Ba2LuWO6 (P4/mmm, No. 123), ordered, space group P4/mmm, 33% unlike pairs by SevenNet-0 (machine-learned potential) → mean atomic volume 15.2 Å³/atom
Ca2YSbO6 (Fm-3m, No. 225) by GW (G0W0 from r2SCAN) → computed band gap 5.27 eV
Zr2Sn (P4/nmm, No. 129) by PBEsol → mean atomic volume 22.1 Å³/atom
VMo3 (Fm-3m, No. 225) by PBEsol (remark: doubtful: two programs disagree under PBEsol) → index of refraction n for 589 nm light 3.641, 589 nm extinction coefficient 3.539, 193 nm extinction coefficient 2.800